Computed values

According to r2SCAN meta-GGA, an In atom (neighbours O at 2.06, 2.07, 2.11 and 2.64 Å; nearest metal Ga at 3.28 Å; 1.91 Å from the defect) with the most spin in its sphere at an O vacancy (charge +1; the missing O was bonded to 2 In and 1 Ga; nearest metals In at 1.9 Å, In at 2.0 Å, Ga at 2.6 Å, Ga at 2.7 Å and In at 3.5 Å) in amorphous form of InGaZnO4 (remark: not checked against measurements; a learned potential made the glass; this method's Ga and In couplings were 30 to 70% too small in two measured radicals; the isotropic part lacks core polarization) has an isotropic hyperfine constant A_iso of ¹¹⁵In of 2782 MHz, a ¹¹⁵In hyperfine coupling tensor principal component (smallest in magnitude) of 2711 MHz, an intermediate-magnitude principal value of the ¹¹⁵In hyperfine tensor of 2711 MHz and a largest-magnitude principal value of the ¹¹⁵In hyperfine tensor of 2923 MHz.